crystal	symmetry	system	functional	remark	result
Al4BSb5	R3m	-	optB88-vdW	-	calculated E_gap 0.0 eV
NbRuCu₂	#123	-	DFT-HSE06	-	V/N 14 Å3/atom
ZrPtGe	#11	-	PET-OMat-S (machine-learned potential)	-	K_0 110 GPa
Tl₂BaCd₂O₄	#12	-	DFT-PBEsol	-	V/N 20 Å3/atom
CdHgZn₂Se₄	#111	-	PET-OMAD-S (machine-learned potential)	-	G_VRH 20.96 GPa; Young's modulus E in the Hill approximation 55.87 GPa; elastic stiffness coefficient c11 71.80 GPa; elastic stiffness coefficient c12 46.57 GPa; elastic stiffness coefficient c13 47.76 GPa; elastic stiffness coefficient c33 74.33 GPa
HfSn₄Se₉Te	#156	lattice fixed to that of HfPt₄Se₉Te	r2SCAN+rVV10	without LO-TO splitting	highest-frequency Γ mode without LO–TO splitting 274 cm^-1
Ga₂Al₃O₈	#12	ε_biax = -1% in the (010) plane	DFT-HSE06	-	mean density of states in a window of roughly ±0.4 eV centred on E_F 0.273 states/eV per atom; energy difference ΔE with respect to the unstrained lattice 2.202 meV atom⁻¹; ⟨σ_∥⟩ (tension positive) -3.760 GPa
BaZnPH	P3m1	-	DFT-PBEsol	-	V/N 19 Å3/atom